Computed values

* rhombohedral In7P3As4 (R3m): GAM (remark: doubtful: it includes the strain energy of another functional's geometry) energy of formation -0.07 eV/atom
* W5Mo (P4/mmm): PET-MAD-S 1.6 (machine-learned potential) energy of formation 0.00 eV/atom
* trigonal CrTaSiC3 (P3m1): RPA@PBEsol (remark: doubtful: it includes the strain energy of another functional's geometry) energy of formation 0.18 eV/atom
* tetragonal SnCd4Te5 (I4/mmm): optB86b-vdW (remark: doubtful: it includes the strain energy of another functional's geometry) energy of formation -0.29 eV/atom